Calculated properties

beta-trisilicon tetranitride, substitutional palladium on the silicon site, q = -2, S = 1, approx. Cs point group; DD-PBE0 on HSE06 geometries; net spin on all the N atoms 0.66 electrons; net spin on all the Pd atoms 1.26 electrons; net spin on all the Si atoms 0.08 electrons
monoclinic zirconium(IV) oxide (P2_1/c), complex formed by substitutional nitrogen on the oxygen site and substitutional nitrogen on the oxygen site, q = +1, S = 1/2, 3-fold and 3-fold coordinated O sites with mean Zr–O distances of 2.09 and 2.09 Å, approximate C1 symmetry; HSE06; net spin on all the N atoms 0.83 electrons; net spin on all the O atoms 0.08 electrons; net spin on all the Zr atoms 0.09 electrons